According to OFR2, cobalt monoboride (CoB) (Pnma) has a density of states within about 0.4 eV of the Fermi level of 0.375 states/eV per atom. According to DFT (r2SCAN), a neutral Rh vacancy defect in ytterbium rhodium silicide (YbRh$_{2}$Si$_{2}$) (I4/mmm) (25-atom cell) (remark: doubtful) has a density of states within about 0.4 eV of the Fermi level of 2.476 states/eV per atom. At the WC level, neutral antisite Ge on the Si sublattice in Ge$_{9}$Si (I$\bar{4}$) (40-atom cell, Si-rich) (remark: doubtful: it includes the strain energy of another functional's geometry) shows a formation energy of -0.05 eV. According to GAM, AgAu5Cu10 (Immm) has a volume of 15.0 Å³ per atom. According to r2SCAN+rVV10, Ni$_{4}$TiZrTe$_{6}$ (Pm) has a density of states within about 0.4 eV of the Fermi level of 0.760 states/eV per atom. At the r2SCAN+D3(BJ)-ATM level, CuScY (I4mm) shows a density of states within about 0.2 eV of the Fermi level of 1.111 states/eV per atom and a mean Fermi velocity of 2.103 10⁵ m/s. According to PBEsol+DMFT, the (100) surface of Sr2MnO3Cl (P4/nmm) (5.8 Å film) has a largest lasting moment of a d shell in the paramagnet of 3.918 μB and a largest instantaneous moment of a d shell of 4.005 μB. According to DFT (r2SCAN), Ni$_{3}$Co$_{8}$ (C2/m) has a mean distance from Ni to its 12 nearest neighbours of 2.471 Å. According to DFT (PBEsol), the (100) surface of Pd3Au3Cu2 (Immm) (3.9 Å film) has a surface energy of 1.73 J/m². According to DFT (PBEsol), Mg replacing In (site 1 of 3) in Al$_{3}$GaIn$_{3}$P$_{7}$ (R3m) (1 in 9) (remark: doubtful: it relaxed to a cell whose proportions differ from the given one's by over 8%) has a substitution energy of 0.11 eV. According to DFT (PBEsol), Ga replacing Be in BeSr$_{3}$N$_{2}$O (P4/mmm) (1 in 4) has a computed widest gap near the Fermi level of 0.698 eV and a computed gap between filled and empty levels of 0.000 eV. According to DFT (r2SCAN), WMoTa$_{4}$O$_{12}$ (C2/m) has a computed band gap of 0.00 eV. At the DFT (r2SCAN) level, a ZnPtHfMg(110) slab (F$\bar{4}$3m) (9.1 Å film) shows a mean distance to the nearest neighbour of 2.705 Å, a distance between the film's outermost nuclei of 7.141 Å and a shortest distance between two atoms of 2.611 Å. According to r2SCAN+SOC, Au$_{2}$Ba$_{3}$Ge$_{4}$ (C2/m) has a density of states within about 0.4 eV of the Fermi level of 0.463 states/eV per atom. According to SCAN+rVV10, a ZnLa$_{3}$N(11$\bar{2}$0) slab (R$\bar{3}$c) (14.1 Å film) has a density of states within about 0.2 eV of the Fermi level of 0.755 states/eV per atom. According to DFT (r2SCAN), a Rb$_{2}$H$_{2}$Te(010) slab (C2/c) (8.9 Å film) has an ionization energy of 3.69 eV.